v2-sregTM gives Nb2Co3Al3 (space group P4mm) (+2.25% uniaxial strain along [110]) a density of states within about 0.2 eV of the Fermi level of 0.705 states/eV per atom.